Simulation summary

Within PBE, monoclinic La4Co2Sn5 [C2/m] is found to have a V/N of 26 Å3/atom.

Within PET-OMat-S (machine-learned potential), monoclinic WPt6Al6 [Cm] ((001) plane strained biaxially by -1%) is found to have a V/N of 16 Å3/atom.

tetragonal ZrTiO4 [I-4m2] was studied in PBE, where its V/N equals 13 Å3/atom.

Within GFN1-xTB (tight binding), tetragonal Ga5P2As2Sb [I-4m2] ((001) plane strained biaxially by +3.6%) is found to have a V/N of 25 Å3/atom.